First-principles data

| Crystal | Space group | System | Theory | Remark | Common logarithm of the vacancy content per matrix atom that puts half of the O in O–vacancy complexes at 100 °C | Common logarithm of the vacancy content per matrix atom that puts half of the O in O–vacancy complexes at 400 °C | Common logarithm of the vacancy content per matrix atom that puts half of the O in O–vacancy complexes at 800 °C |
|---|---|---|---|---|---|---|---|
| tetragonal TiAl$_{3}$ | #139 | O bound to the Ti vacancy | PBEsol on rescaled r2SCAN geometries | not checked against measurements | -12.9 | -7.4 | -4.8 |
| hexagonal TaN | #187 | O bound to the Ta vacancy | r2SCAN+rVV10 on rescaled r2SCAN geometries | not checked against measurements | -16.4 | -9.5 | -6.3 |